First-principles data

compound & space group & system & functional & remark & result \\
\hline
Ta5Ni8 & R-3m & (10-11) surface, 4.1 Å film & optB88-vdW & - & density of electronic states g(E) within roughly 0.2 eV on either side of the Fermi level 1.240 states/eV per atom \\
TiPt2Zn2 & C2/m & (001) surface, 8.8 Å film & DFT (PBEsol) & - & density of electronic states g(E) within roughly 0.2 eV on either side of the Fermi level 0.544 states/eV per atom \\
ZnNbF6 & P312 & (11-20) surface, 7.5 Å film & HSE06 hybrid DFT & - & density of electronic states g(E) within roughly 0.2 eV on either side of the Fermi level 0.608 states/eV per atom \\
LaHf$_{2}$Ir$_{2}$ & I4/mmm, #139 & - & r2SCAN meta-GGA & - & density of electronic states g(E) within roughly 0.2 eV on either side of the Fermi level 0.837 states/eV per atom \\
MnPt$_{4}$Ni$_{5}$ & P4/m, #83 & (110) surface plane, 8.4 Å thin film & EV93 & - & density of electronic states g(E) within roughly 0.2 eV on either side of the Fermi level 1.233 states/eV per atom; largest local spin magnetic moment μ$_{spin}$ 3.594 Bohr magnetons \\
Ta$_{2}$Nb & I4/mmm, #139 & (100) surface plane, 6.6 Å thin film & vdW-DF-cx & - & density of electronic states g(E) within roughly 0.2 eV on either side of the Fermi level 1.296 states/eV per atom \\
Ir3Zn & Imm2 & (100) surface, 8.2 Å film & DFT (PBEsol) & - & density of electronic states g(E) within roughly 0.2 eV on either side of the Fermi level 0.955 states/eV per atom \\
ScHfIrCu & F-43m, #216 & - & r2SCAN meta-GGA & - & density of electronic states g(E) within roughly 0.2 eV on either side of the Fermi level 0.625 states/eV per atom; average Fermi velocity 4.283 10⁵ m/s \\
MnFe2Ni3 & P4/nmm & (100) surface, 5.2 Å film & DFT-LDA & - & density of electronic states g(E) within roughly 0.2 eV on either side of the Fermi level 1.335 states/eV per atom; spin polarisation near the Fermi level -26.89 %; largest local spin magnetic moment μ$_{spin}$ 3.887 Bohr magnetons \\
RhNi$_{3}$ & I4/mmm, #139 & - & vdW-DF2 & - & density of electronic states g(E) within roughly 0.2 eV on either side of the Fermi level 1.533 states/eV per atom; average Fermi velocity 2.271 10⁵ m/s; spin polarisation near the Fermi level -24.03 %; largest local spin magnetic moment μ$_{spin}$ 0.672 Bohr magnetons \\
BaPt$_{4}$Si$_{4}$ & - & (100)-oriented film, ≈13-Å-thick layer with the outermost Pt substituted by Ir, indices in the ordered crystal's lattice basis & HSE06 hybrid DFT & doubtful & density of electronic states g(E) within roughly 0.2 eV on either side of the Fermi level 0.252 states/eV per atom \\
LaAuZn$_{2}$ & Cmcm, #63 & (001) surface plane, 10.1 Å thin film & r2SCAN meta-GGA & - & density of electronic states g(E) within roughly 0.2 eV on either side of the Fermi level 0.711 states/eV per atom \\